Task: estimate the PBEsol0 result for Zn2As2O7 in C2/m.
Answer: calculated band gap 4.63 eV

Task: estimate the LDA result for Ta3Ti3Ge2Si in P-62m.
Answer: density of states within about 0.2 eV of the Fermi level 0.786 states/eV per atom

Task: estimate the r²SCAN result for half-Heusler TiRhBi.
Answer: lowest optical phonon at the zone centre (negative if imaginary) 179.1 cm⁻¹, mean lattice thermal conductivity at 300 K 12.62 W/(m K) and mean lattice thermal conductivity at 300 K with a single isotope of each element 12.78 W/(m K)

Q: What does PBEsol give for ordered Al0.5In0.5F2 in C2/c?
A: The formation energy is -2.91 eV/atom.

Q: What does vdW-DF-cx give for Ta3Ru in P4/mmm?
A: The volume is 16.6 Å³/atom.

Task: estimate the r²SCAN result for RhNiCuSn in F-43m.
Answer: density 10.28 g/cm³, mean distance to the nearest neighbour 2.622 Å, lattice constant a 6.056 Å and mean distance from the Sn site to its 8 nearest neighbours 2.622 Å

Q: What does MACE-MPA-0 (machine-learned potential) give for Zr4AgCu in P4/mmm?
A: The volume is 20.5 Å³/atom.

Task: estimate the r²SCAN result for TiPtNiAl in F-43m.
Answer: formation energy -0.84 eV/atom